Simulation summary

We ran MS2 on a (100) slab of LaTe2 (lanthanum ditelluride) (#28) (11.3 Å film) and found that its calculated band gap is 0.00 eV.
When a (10-10) slab of wurtzite gallium arsenide (#186) (13.7 Å film) is calculated with GLLB-SC, the calculated band gap is 1.66 eV. In experiments on bulk GaAs (phase not stated), the band gap is 1.42 eV (298 K, direct, intrinsic).
When a (100) slab of Li3Mg2 (#12) (21.6 Å film) is calculated with DFT-PBE, the calculated band gap is 0.00 eV.
We ran r2SCAN+rVV10 on BiGeSbTe4 (#160) and found that its calculated band gap is 0.27 eV. Experiment gives BiGeSbTe4 (trigonal, R-3m) a band gap of 0.2 eV.
We ran DFT-HSE06 on Cl3KNa2 (#71) and found that its calculated band gap is 6.41 eV.
We ran rSCAN on Bi2GaInO6 (#146) and found that its calculated band gap is 3.46 eV.
We ran HSE06@PBE on GeSiN2O (Cm) and found that its calculated band gap is 5.15 eV.
We ran DFT-PBEsol on the (11-20) surface of HfZrCN (P3m1) (9.6 Å film) and found that its calculated band gap is 0.00 eV.